First-principles data

grain boundary diffusion of Mg in bcc Mo along the Σ3(111)[1-10] symmetric tilt boundary by GGA-PBEsol (remark: the same calculation in r2SCAN missed its lab check) → segregation energy from its most stable site in bulk Mo (negative if bound) -0.50 eV
Cl diffusion along the coincidence interface of Mo(110) with Si-terminated 3C-SiC(111), coincidence-site match of 6:5 surface cells, θ = 19.5°, SiC strain 2.3%, 0.2% by RPBE (remark: the same calculation in r2SCAN missed its lab check; an idealized interface) → segregation energy from its most stable site in bulk Mo (negative if bound) -2.25 eV